Computed values

At the TM level, BaCuSn3 [I4mm, no. 107] shows a volume of 25.8 Å³ per atom.